{"formula": "orthorhombic Ti3Zn", "sg": "No. 25", "xc": "revTPSS", "remark": "doubtful: it includes the strain energy of another functional's geometry", "E_f [eV/atom]": -0.03}